rev-vdW-DF2//r²SCAN+rVV10 predicts that the reaction Ru(tmm)(CO)3 → Ru(CO)3* + tmm* (Ru(tmm)(CO)3 = tricarbonyl(trimethylenemethane)ruthenium) at a full inhibitor layer of 2,2,6,6-tetramethyl-3,5-heptanedione (enol) (bound by Hthd → C11H19O2* + ½ H2; 1.3 per nm²) on clean Cu(111) (1.48 nm² surface unit cell) (remark: not checked against measurements; the inhibitors move aside, over an unknown barrier) has a reaction energy (from the separated reactants to the adsorbed products) of -0.66 eV.

HSE06 on r²SCAN geometries gives a Zn atom (bonded to 5 O at 1.93 to 2.24 Å) in amorphous In-Zn oxide (In:Zn = 1:1) (defect-free, quenched sample 3) (remark: such values missed their lab check; a learned potential made the glass) a quadrupole coupling C_Q of ⁶⁷Zn of -16.1 MHz.